1. InAlSb2 (#156), (0001)-plane biaxial strain: +0.5%: DFT (PBEsol) frequency of the lowest Γ-point optical mode (negative values denote imaginary frequencies) 35.97 cm^-1
2. Fe2PtNi (#25): PET-OMat-S (machine-learned potential) frequency of the lowest Γ-point optical mode (negative values denote imaginary frequencies) 72.44 cm^-1
3. RhIrAl2 (P4/mmm): DFT (r2SCAN) frequency of the lowest Γ-point optical mode (negative values denote imaginary frequencies) 127.1 cm^-1
4. CaCd2As2 (#164): PBEsol+D3(BJ) frequency of the lowest Γ-point optical mode (negative values denote imaginary frequencies) 68.37 cm^-1
5. beryllium (Be) (#194), (0001)-plane biaxial strain: +1.6%: PET-MAD-S 1.6 (machine-learned potential) frequency of the lowest Γ-point optical mode (negative values denote imaginary frequencies) 459.8 cm^-1
6. WMnO4 (#65): SevenNet-l3i5 (machine-learned potential) frequency of the lowest Γ-point optical mode (negative values denote imaginary frequencies) 36.15 cm^-1
7. InAsAl2N4 (#111): DFT (PBEsol) frequency of the lowest Γ-point optical mode (negative values denote imaginary frequencies) 61.12 cm^-1
8. wurtzite InP (P63mc), +2.25% shear strain between [11-20] and [1-100]: GFN1-xTB (tight binding) frequency of the lowest Γ-point optical mode (negative values denote imaginary frequencies) 45.72 cm^-1
9. SiC3 (#115), (001)-plane biaxial strain: +1.5%: DFT (PBEsol) frequency of the lowest Γ-point optical mode (negative values denote imaginary frequencies) 468.4 cm^-1, mean high-frequency relative permittivity 7.182, polarization-averaged long-wavelength refractive index 2.680
10. 1T-hafnium(IV) sulfide (#164), uniaxial strain ε = +1% along [11-20]: PET-OMat-S+D3(BJ) (machine-learned potential) frequency of the lowest Γ-point optical mode (negative values denote imaginary frequencies) 140.9 cm^-1
11. Mg2SnGeN4 (#7): PET-MAD-S 1.6+D3(BJ) (machine-learned potential) frequency of the lowest Γ-point optical mode (negative values denote imaginary frequencies) 133.9 cm^-1
12. FeB-type titanium monosilicide, uniaxial strain ε = -1% along [010]: DFT (PBEsol) frequency of the lowest Γ-point optical mode (negative values denote imaginary frequencies) 169.7 cm^-1
13. Mg2AsI (R3m): DFT (PBEsol) frequency of the lowest Γ-point optical mode (negative values denote imaginary frequencies) 39.83 cm^-1
14. Ge3C (#115): GFN1-xTB (tight binding) frequency of the lowest Γ-point optical mode (negative values denote imaginary frequencies) 77.53 cm^-1
15. Pb2HfTiO6 (#99): DFT (PBE) frequency of the lowest Γ-point optical mode (negative values denote imaginary frequencies) 42.38 cm^-1, mean high-frequency relative permittivity 6.268, polarization-averaged long-wavelength refractive index 2.504, birefringence Δn (n_e − n_o) -0.090
16. GeV4C4Sn (#44): MACE-MPA-0 (machine-learned potential) frequency of the lowest Γ-point optical mode (negative values denote imaginary frequencies) 43.62 cm^-1